Computed values

Calculations on a neutral platinum vacancy defect (site 2 of 7) in Rh-Pt compound Rh3Pt13 (Amm2) (32-atom cell, Rh-rich) with LAK (remark: doubtful: it includes the strain energy of another functional's geometry) yield a ΔEf of 0.04 eV. With PET-OMAD-S (machine-learned potential), we obtain for Hf4AlP (P4/mcc) a heat of formation of -0.68 eV atom⁻¹.